{"compound": "CH₃CH₂CH(ads) → CH₃CH₂C(ads) + H(ads) on the Ru(101̄5) surface", "method": "harmonic transition-state theory on optB88-vdW//rev-vdW-DF2", "remark": "the same calculation in rev-vdW-DF2 missed its lab check on barriers", "log10 of the forward rate constant in s⁻¹ (200 °C)": 11.1, "log10 of the forward rate constant in s⁻¹ (300 °C)": 11.4, "log10 of the forward rate constant in s⁻¹ (400 °C)": 11.6, "log10 of the backward rate constant in s⁻¹ (300 °C, per site at unit coverages)": 5.9}
{"compound": "CHCHCCC(ads) → CHCHC(ads) + C2(ads) on mixed-terminated (Ni/Si) NiSi(111)", "method": "harmonic transition-state theory on r2SCAN+rVV10//rev-vdW-DF2", "remark": "the same calculation in rev-vdW-DF2 missed its lab check on barriers; the surface itself rearranges", "log10 of the forward rate constant in s⁻¹ (200 °C)": -5.2, "log10 of the forward rate constant in s⁻¹ (300 °C)": -1.9, "log10 of the forward rate constant in s⁻¹ (400 °C)": 0.4, "log10 of the backward rate constant in s⁻¹ (300 °C, per site at unit coverages)": -4.0}
{"compound": "elementary step CH₃NCH* → CH₂NCH* + H* at the Hf/N-terminated (100) surface of HfN", "method": "harmonic transition-state theory on rev-vdW-DF2", "remark": "this method missed its lab check on barriers; the program warned about an electronic state", "log10 of the forward rate constant in s⁻¹ (200 °C)": 1.1, "log10 of the forward rate constant in s⁻¹ (300 °C)": 3.1, "log10 of the forward rate constant in s⁻¹ (400 °C)": 4.6, "log10 of the backward rate constant in s⁻¹ (300 °C, per site at unit coverages)": 7.2}
{"compound": "dissociation of adsorbed AlH(CH₃)Cl into Al(CH₃)Cl* and H* on Al-terminated Al₃Ta(110)", "method": "harmonic transition-state theory on RPBE//rev-vdW-DF2", "log10 of the forward rate constant in s⁻¹ (200 °C)": 7.3, "log10 of the forward rate constant in s⁻¹ (300 °C)": 8.5, "log10 of the forward rate constant in s⁻¹ (400 °C)": 9.4, "log10 of the reaction probability per collision from the gas (300 °C)": 0.0}
{"compound": "Rh(CH₂CHCH₂)₃* → Rh(CH₂CHCH₂)₂(CH₂CHCH)* + H* on Rh(111) precovered with 5.1 O/nm²", "system": "slab cell with a surface area of 1.57 nm²", "method": "harmonic transition-state theory on optB88-vdW//rev-vdW-DF2", "remark": "the same calculation in rev-vdW-DF2 missed its lab check on clean surfaces' barriers; may be too fast, as any rise to the separated fragments isn't counted", "log10 of the forward rate constant in s⁻¹ (200 °C)": 4.9, "log10 of the forward rate constant in s⁻¹ (300 °C)": 6.3, "log10 of the forward rate constant in s⁻¹ (400 °C)": 7.3}
{"compound": "CH₃C(CH)CH₂(ads) → CH₃C(CH)CH(ads) + H(ads) on the Mo(321) surface", "method": "harmonic transition-state theory on r2SCAN+rVV10//rev-vdW-DF2", "remark": "the same calculation in rev-vdW-DF2 missed its lab check on barriers", "log10 of the forward rate constant in s⁻¹ (200 °C)": 9.0, "log10 of the forward rate constant in s⁻¹ (300 °C)": 9.7, "log10 of the forward rate constant in s⁻¹ (400 °C)": 10.2, "log10 of the backward rate constant in s⁻¹ (300 °C, per site at unit coverages)": 1.7}
{"compound": "CCN_ads → C2_ads + N_ads on aluminum-terminated theta-phase CuAl₂(001)", "method": "harmonic transition-state theory on RPBE//rev-vdW-DF2", "log10 of the forward rate constant in s⁻¹ (200 °C)": -8.4, "log10 of the forward rate constant in s⁻¹ (300 °C)": -4.7, "log10 of the forward rate constant in s⁻¹ (400 °C)": -2.0, "log10 of the backward rate constant in s⁻¹ (300 °C, per site at unit coverages)": -3.8}
{"compound": "the reaction CH3C(O)CHC(CH2)O* → CH3CCHC(CH2)O* + O* on Co/Si-terminated CoSi(100) precovered with 15.4 Si per nm²", "system": "1.17 nm² cell", "method": "harmonic transition-state theory on RPBE//rev-vdW-DF2", "remark": "the surface itself rearranges; an adsorbed state may be short-lived; the layer rearranges into a higher form than its reference, and a lower one may exist", "log10 of the forward rate constant in s⁻¹ (200 °C)": 5.7, "log10 of the forward rate constant in s⁻¹ (300 °C)": 7.0, "log10 of the forward rate constant in s⁻¹ (400 °C)": 7.9}
{"compound": "the reaction CH3N* → CH3* + N* on Si-terminated TiSi(210) (axes b < c < a)", "method": "harmonic transition-state theory on rev-vdW-DF2", "remark": "this method missed its lab check on barriers", "log10 of the forward rate constant in s⁻¹ (200 °C)": -3.7, "log10 of the forward rate constant in s⁻¹ (300 °C)": -0.7, "log10 of the forward rate constant in s⁻¹ (400 °C)": 1.4, "log10 of the backward rate constant in s⁻¹ (300 °C, per site at unit coverages)": 0.4}
{"compound": "reaction of Al(N(CH₃)₂)3* with TiI₄* to form Al(N(CH₃)₂)3I* and TiI₃* on Al-terminated Al₃Ti(110)", "method": "harmonic transition-state theory on r2SCAN+rVV10//rev-vdW-DF2", "remark": "the same calculation in rev-vdW-DF2 missed its lab check on barriers; may include the slab's own magnetism; close to its periodic image, so may depend on the cell's size; only an estimate, as no saddle converged", "log10 of the forward rate constant in s⁻¹ (200 °C, per site at unit coverages)": 0.6, "log10 of the forward rate constant in s⁻¹ (300 °C, per site at unit coverages)": 2.7, "log10 of the forward rate constant in s⁻¹ (400 °C, per site at unit coverages)": 4.2, "log10 of the backward rate constant in s⁻¹ (300 °C, per site at unit coverages)": 7.6}
{"compound": "reaction RuO4* → RuO3* + O* on Al-terminated RuAl(100) precovered with 2.8 CH3 per nm²", "system": "slab cell with a surface area of 1.07 nm²", "method": "harmonic transition-state theory on r2SCAN+rVV10//rev-vdW-DF2", "remark": "the same calculation in rev-vdW-DF2 missed its lab check on clean surfaces' barriers; the surface itself rearranges; the barrier may be too high, as the path starts above the reactants' lowest state; may be too fast, as any rise to the separated fragments isn't counted", "log10 of the forward rate constant in s⁻¹ (200 °C)": 2.2, "log10 of the forward rate constant in s⁻¹ (300 °C)": 4.2, "log10 of the forward rate constant in s⁻¹ (400 °C)": 5.6}
{"compound": "SiH₄* → SiH₃* + H* on the Si-terminated tetragonal WSi₂(112) surface", "method": "harmonic transition-state theory on rev-vdW-DF2", "remark": "this method missed its lab check on barriers", "log10 of the forward rate constant in s⁻¹ (200 °C)": 6.5, "log10 of the forward rate constant in s⁻¹ (300 °C)": 7.3, "log10 of the forward rate constant in s⁻¹ (400 °C)": 7.8, "log10 of the backward rate constant in s⁻¹ (300 °C, per site at unit coverages)": -1.6, "log10 of the reaction probability per collision from the gas (300 °C)": -4.4}